We ran r2SCAN meta-GGA on Ag14AuSn (Amm2) and found that its resistivity times mean free path along worst axis is 14.1 ×10⁻¹⁶ Ω m². We ran r2SCAN+rVV10 on TiC<sub>2</sub>N<sub>6</sub>H<sub>12</sub>F<sub>6</sub> (C2/m, monoclinic) and found that its electrons per atom (filled shells, Ti 3d) is 1.7, its band centre from the valence band top (filled shells, Ti 3d) is -4.69 eV, its electrons per atom (filled shells, C 2p) is 1.8, its band centre from the valence band top (filled shells, C 2p) is -6.14 eV, its electrons per atom (filled shells, N 2p) is 4.2 and its band centre from the valence band top (filled shells, N 2p) is -4.89 eV. When Co₃Ga₂Ho (P6/mmm) is calculated with r2SCAN meta-GGA, the mean Bader basin volume (Ho) is 15.7 Å³, the mean Bader basin volume (Co) is 14.0 Å³ and the mean Bader basin volume (Ga) is 15.1 Å³. When Sc<sub>2</sub>RuCu<sub>2</sub> (I4/mmm, tetragonal) is calculated with r2SCAN meta-GGA, the resistivity times mean free path along worst axis is 15.0 ×10⁻¹⁶ Ω m². We ran r2SCAN meta-GGA on Ca4As2S (I-42d) and found that its mean Bader charge (Ca) is 1.42 e, its mean Bader charge (As) is -2.05 e and its mean Bader charge (S) is -1.59 e. We ran r2SCAN meta-GGA on Ge<sub>2</sub>ON<sub>2</sub> (Cc, monoclinic) and found that its electron density of states mass is 0.31 m_e, its effective density of conduction states at 300 K is 4.3e+18 per cm³, its distance to the next conduction band is 2.58 eV, its hole mass is 3.0 m_e, its hole density of states mass is 4.8 m_e and its effective density of valence states at 300 K is 2.7e+20 per cm³. When Ag<sub>2</sub>CdSiSe<sub>4</sub> (I-42m, tetragonal) is calculated with r2SCAN+rVV10 shifted to the HSE06 gap, the theoretical onset above band gap is 0.10 eV, the onset of direct absorption at 10 per μm is 2.82 eV, the direct absorption at 589 nm is 4.3 per μm and the efficiency of an ideal solar cell 0.5 μm thick by direct absorption is 28.0 %. We ran r2SCAN+U on Cu5Cr2O2(PO4)4 (C2/m) and found that its volume is 10.9 Å³ per atom. When Ag<sub>2</sub>H<sub>2</sub>P<sub>2</sub>O<sub>7</sub> (Fddd, orthorhombic) is calculated with r2SCAN shifted to the HSE06 gap, the onset of direct absorption at 1 per μm is 4.77 eV, the theoretical onset above band gap is 0.74 eV, the onset of direct absorption at 10 per μm is 7.17 eV, the direct absorption at 589 nm is 0.00 per μm and the efficiency of an ideal solar cell 0.5 μm thick by direct absorption is 0.0 %. When La2AgGaTe5 (Cmc21) is calculated with r2SCAN+rVV10, the mean Bader charge (Ag) is 0.23 e, the mean Bader charge (La) is 1.72 e, the mean Bader charge (Ga) is 0.67 e and the mean Bader charge (Te) is -0.87 e. When Zr<sub>4</sub>MoCu<sub>3</sub> (P4/mmm, tetragonal) is calculated with r2SCAN meta-GGA, the volume is 17.7 Å³ per atom. We ran r2SCAN+rVV10 on TlSn<sub>2</sub>Br<sub>6</sub> (C2/m, monoclinic) and found that its daylight through a 10 nm film is 91 %, its width of hyperbolic range is 1.73 eV and its mean interband ε2 from 800 to 2500 nm is 0.15. When K<sub>4</sub>HCl<sub>2</sub>F (P2/m, monoclinic) is calculated with r2SCAN+rVV10, the theoretical band gap is 4.60 eV. We ran r2SCAN meta-GGA on Pd8AlSi2 (C2/m) and found that its width of hyperbolic range is 0.00 eV and its mean interband ε2 from 800 to 2500 nm is 31. When YScGa (P-62m, hexagonal) is calculated with r2SCAN meta-GGA, the elastic constant (C11) is 124 GPa, the elastic constant (C12) is 30.4 GPa, the elastic constant (C13) is 54.3 GPa, the elastic constant (C33) is 92.4 GPa and the elastic constant (C44) is 60.0 GPa. We ran r2SCAN meta-GGA on Ba<sub>2</sub>MgAg (Cmcm, orthorhombic) and found that its reflectance (450 nm) is 57 %, its reflectance (550 nm) is 63 %, its reflectance (633 nm) is 60 % and its reflectance (650 nm) is 60 %.